First-principles data

TASK gives near-interfacial V_O in an amorphous SiO2/InGaZnO4 bilayer, both layers amorphous (d = 1.5 Å from interface 2 into a-SiO2, local coordination 2 × Si) (remark: one site in one model; a metastable level in HSE06; includes a wider rearrangement of the stack; the carrier is trapped on other atoms nearby; a lower state of another sort isn't counted; not converged with the cell's size; the same calculation in HSE06 missed its lab check) a transition level above valence band of amorphous InGaZnO4 (+1/0) of 1.93 eV.
TASK predicts that O vacancy with added H near the amorphous Al2O3/amorphous InGaZnO4 interface (depth in a-InGaZnO4 = 6.6 Å, relative to interface 2) (remark: one site in one model; the glass itself may hold the carrier; the passivant doesn't stay bonded at the defect; includes a wider rearrangement of the stack; the same calculation in HSE06 missed its lab check) has a transition level above valence band of amorphous InGaZnO4 (+3/+1) of 1.91 eV.